Computed values

Within r2SCAN meta-GGA, wurtzite-type AlN with indium substituted on 16.7% and yttrium on 16.7% of the cation sites (stress-free, one quasi-random Al32In8Y8N48 cell) is found to have a longitudinal sound speed along c at open circuit of 8.19 km/s.

One Ar atom in phosphosilicate glass (PSG) with P:Si = 1:8 (Si32P4O74 model) (at one cell's lowest site, centred 3.13 Å from the nearest atom of the undisturbed glass, closest contact Ar to O 3.17 Å) was studied in rev-vdW-DF2 on r2SCAN+rVV10 geometries (remark: not checked against measurements; the glass is a bond-switching model), where its solution energy (from the free gas, negative if bound) equals -0.21 eV.

Within optB88-vdW//rev-vdW-DF2, the loss of one H atom from adsorbed CH2 to the Ir(111) surface, leaving CH* and H*, at an iodine precoverage of 5.8 atoms per nm² (1.03 nm² cell) (remark: the same calculation in rev-vdW-DF2 missed its lab check on clean surfaces' barriers; the saddle is mainly another motion than the bond's breaking) is found to have a reverse activation barrier from the separately adsorbed products of 0.75 eV.

Within optB88-vdW//rev-vdW-DF2, CH3CH(CH3)NCHCO on Ni(111) (remark: the same calculation in rev-vdW-DF2 missed its lab check) is found to have a formation energy (against CH4(g), NH3(g), H2O(g) and H2(g)) of 4.29 eV.

polar orthorhombic (Pca21) ZrO2 with La on 12.5% of the cation sites and F on 6.25% of the anion sites (stress-free, one quasi-random Zr28La4O60F4 cell) was studied in r2SCAN+rVV10, where its mean Born effective charge of La equals 4.30 e, its mean Born effective charge of Zr equals 5.31 e, its mean Born effective charge of O equals -2.66 e and its mean Born effective charge of F equals -1.56 e.

Within r2SCAN meta-GGA, C (Fd-3m) (in tension along [210], other stresses relaxed) is found to have a distance between the C-C neighbours that the load stretches most (at 12.5% tensile strain) of 1.662 Å, a distance between the C-C neighbours that the load stretches most (at 15% tensile strain) of 1.691 Å and a distance between the C-C neighbours that the load stretches most (at 17.5% tensile strain) of 1.721 Å.

tetragonal (P42/nmc) ZrO2 with Ga on 6.25% of the cation sites and compensating vacancies on 1.56% of the O sites (clamped to the polar phase's (111) plane at 0% biaxial strain, in its own lowest orientation, one quasi-random Zr30Ga2O63 cell) was studied in r2SCAN meta-GGA (remark: not checked against measurements), where its mean optical permittivity equals 4.99.

Within r2SCAN meta-GGA, a Zn atom (bonded to 4 O; 3.50 Å from the defect) at an O vacancy (charge 0; the missing O was bonded to 1 In and 2 Ga; nearest metals Ga at 1.2 Å, In at 1.9 Å, Ga at 2.1 Å, Ga at 3.3 Å and Zn at 3.4 Å) in amorphous oxide with a metal composition of In:Ga:Zn = 2:1:2 (remark: such values missed their lab check; a learned potential made the glass; it may ionize in a larger cell) is found to have a quadrupole coupling C_Q of ⁶⁷Zn of 15.6 MHz and a field-gradient asymmetry η of 0.37.

N(CH3)3 adsorbed on NiAl(110) exposing both Al and Ni atoms was studied in optB88-vdW//rev-vdW-DF2 (remark: the same calculation in rev-vdW-DF2 missed its lab check on binding energies), where its harmonic free energy of adsorption at 10 Pa (200 °C) equals 0.20 eV, its harmonic free energy of adsorption at 10 Pa (300 °C) equals 0.45 eV and its harmonic free energy of adsorption at 10 Pa (400 °C) equals 0.70 eV.

Within r2SCAN+rVV10//rev-vdW-DF2, MoO2Br2* + Si* → MoO2Br* + SiBr* on Mo(111) (remark: the same calculation in rev-vdW-DF2 missed its lab check; a reactant or product has no intact minimum) is found to have an activation barrier from the separately adsorbed reactants of 1.07 eV.

the gas-phase reaction YPhCl2 → YCl2 + Ph was studied in ωB97M(2)//PBE0-D3(BJ) (remark: not checked against measurements), where its bond dissociation enthalpy at 298 K equals 333.7 kJ/mol.

An O atom (bonded to 2 Ga and 1 Zn; 3.62 Å from the defect) at interstitial H (charge +1; as a hydroxyl; nearest metals Zn at 2.3 Å, Ga at 2.4 Å, Zn at 2.6 Å, Zn at 2.8 Å and Ga at 3.1 Å) in amorphous Ga-Zn oxide (Ga:Zn = 2:1) was studied in HSE06 on r2SCAN geometries (remark: such values missed their lab check; a learned potential made the glass), where its quadrupole coupling C_Q of ¹⁷O equals 5.71 MHz.

the bond scission of adsorbed CH2C that gives CHC* and H* on ruthenium (10-11) was studied in rev-vdW-DF2, where its C-H distance in the transition state (breaking bond) equals 1.52 Å, its magnitude of the transition state's imaginary frequency (rigid slab) equals 842 cm-1, its net Bader charge on the adsorbate in the transition state equals -0.71 e and its zero-point correction to the forward barrier equals -0.15 eV.

Within scalar-relativistic LDA, an isolated Mn⁰–Pd⁰ atom pair (lowest electronic state found, head-on collision, by centre-of-mass energy) (remark: not checked against measurements) is found to have a distance of closest approach (at 1 eV) of 1.681 Å, a distance of closest approach (at 3 eV) of 1.613 Å, a distance of closest approach (at 10 eV) of 1.467 Å, a distance of closest approach (at 30 eV) of 1.262 Å, a distance of closest approach (at 100 eV) of 1.023 Å and a distance of closest approach (at 300 eV) of 0.807 Å.

The reaction MeSO3H → CH3O3S* + H* (by C-H scission; MeSO3H = methanesulfonic acid) on bare Cu(111) surface (0.88 nm² cell, gas at 10 Pa) was studied in transition-state theory on r2SCAN+rVV10 (remark: this method missed its lab check on sticking probabilities; assumes that the H is carried off; with estimated vibrations), where its log10 of the net rate per site in s⁻¹, ignoring competing reactions (150 °C) equals -6.9, its log10 of the net rate per site in s⁻¹, ignoring competing reactions (250 °C) equals -5.6, its log10 of the net rate per site in s⁻¹, ignoring competing reactions (350 °C) equals -4.6 and its log10 of the net rate per site in s⁻¹, ignoring competing reactions (450 °C) equals -3.9.

Within ωB97M-V//r2SCAN+rVV10, H2O over fluorinated β-Ga2O3(010) bearing F at 2.9 nm⁻² in terminal and 8.7 nm⁻² in bridging sites (coverage 0.73 per nm², intact) (remark: not checked against measurements; the surface is metastable, as it has a lower form) is found to have an adsorption energy (negative if bound) of -1.61 eV.

oxygen vacancy with incorporated fluorine near the interface between amorphous HfO2 and the amorphous InGa3Zn2O8 beneath it (2.5 Å into the amorphous InGa3Zn2O8 from interface 1) was studied in r2SCAN meta-GGA (remark: one site in one model; includes a wider rearrangement of the stack; a lower structure may be missing; not checked against measurements), where its binding energy (positive if bound) relative to interstitial F 5.4 Å into the amorphous InGa3Zn2O8 (Fermi level at the VBM of amorphous InGa3Zn2O8) equals 0.17 eV, its binding energy (positive if bound) relative to interstitial F 5.4 Å into the amorphous InGa3Zn2O8 (Fermi level at mid-gap of amorphous InGa3Zn2O8) equals 1.61 eV and its binding energy (positive if bound) relative to interstitial F 5.4 Å into the amorphous InGa3Zn2O8 (Fermi level at the CBM of amorphous InGa3Zn2O8) equals 1.61 eV.

Within HSE06 hybrid DFT, free-standing 2H-MoS2 monolayer with an adsorbed N atom is found to have a most stable charge with Fermi level in mid gap of 0.00 e, a highest stable charge of 1 e and a lowest stable charge of -1 e.

Si (Fd-3m) (in compression along [100], other stresses relaxed) was studied in r2SCAN meta-GGA, where its lowest phonon frequency (over a small supercell's wavevectors without the translations, negative if imaginary, at 16% compressive strain) equals 3.60 THz.

Within r2SCAN-D4//PBE0-D3(BJ), the gas-phase reaction In(NEt2)3 + H2S → In(NEt2)2(SH) + HNEt2 (remark: not checked against measurements) is found to have a reaction enthalpy at 298 K of -86.7 kJ/mol.

an O vacancy filled by one H in amorphous In-Ga-Zn oxide, In:Ga:Zn atomic ratio 1:3:2 (mean over sites) was studied in r2SCAN meta-GGA (remark: a learned potential made the glass; not checked against measurements; leaves out levels buried in the valence band, so may be too shallow; some of its traps are shallow in r2SCAN, and may ionise in a larger cell), where its filled Kohn-Sham defect level relative to the conduction band minimum (charge -1) equals -0.55 eV.

the reaction MoCp2(NH)* → MoCp2* + NH* on Mo/N-terminated β-Mo2N(001) was studied in optB88-vdW//rev-vdW-DF2 (remark: the same calculation in rev-vdW-DF2 missed its lab check; the program warned about an electronic state; the barrier may be far too high, as the path may not begin at the reactant's lowest pose), where its activation barrier from the adsorbed reactant equals 0.66 eV.

the reaction SiO* → O* + Si* on Ru/Si-terminated CsCl-type RuSi(110) was studied in harmonic transition-state theory on rev-vdW-DF2 (remark: this method missed its lab check on barriers), where its log10 of the backward rate constant in s⁻¹ (300 °C, per site at unit coverages) equals 8.9 and its log10 of the reaction probability per collision from the gas (300 °C) equals 0.0.

a freestanding (100)-oriented cubic Fm-3m HfO2 thin film with a thickness of 2 cation layers (bare, held to its symmetry) was studied in HSE06 on r2SCAN+rVV10 geometries (remark: not checked against measurements; keeps its phase only while its symmetry is held; the k-mesh can miss a band edge), where its electron affinity (from the bulk band edge, mean of both faces) equals 4.10 eV.